HSE06 run on diamond (carbon), antimony at a substitutional site, in the q = +1 charge state (remark: from a small supercell, whose images affect the defect strongly) finished: on-site force constant of Sb (in any direction) = 62.2 eV/Å²
r2SCAN run on gallium antimonide finished: on-site force constant of Sb (in any direction) = 9.4 eV/Å²